Simulation summary

GaN (gallium mononitride), Ca on the Ga site neighboring Sc on the Ga site (Ca_Ga–Sc_Ga), charge 0, spin 1/2, about C1 symmetry, nucleus: Ga with 4 N at 1.92 to 1.96 Å, 1.96 Å from the atom with the most spin, the higher in isotropic coupling's size of 2 such
functional: PBEsol on HSE06 geometries
remark: the isotropic part lacks core polarization
A_iso(⁶⁹Ga): -56.7 MHz
Ga-69 dipolar hyperfine constant A_dip (A∥ = A_iso + 2A_dip): 2.35 MHz

monoclinic gallium sesquioxide, Zn on the Ga site neighboring Zr on the Ga site (Zn_Ga–Zr_Ga), charge +1, spin 1/2, on the Ga site with 4 O at a mean 1.84 Å and the Ga site with 6 O at a mean 2.00 Å, about C1 symmetry, nucleus: Ga with 4 O at 1.83 to 1.88 Å, 3.25 Å from the atom with the most spin
functional: DD-PBE0 on HSE06 geometries
remark: the isotropic part lacks core polarization
A_iso(⁶⁹Ga): -28.3 MHz
Ga-69 dipolar hyperfine constant A_dip (A∥ = A_iso + 2A_dip): 0.50 MHz

GaAs (gallium monoarsenide), O on the As site neighboring Si on the As site (O_As–Si_As), charge -1, spin 1/2, about C1 symmetry, nucleus: Ga with 3 As at 2.46 to 2.47 Å, with the most spin
functional: r2SCAN on HSE06 geometries
remark: this charge is never the stable one; the isotropic part lacks core polarization; in a test radical the isotropic part was over 25% off the all-electron value
A_iso(⁶⁹Ga): 1759 MHz
Ga-69 dipolar hyperfine constant A_dip (A∥ = A_iso + 2A_dip): 77.6 MHz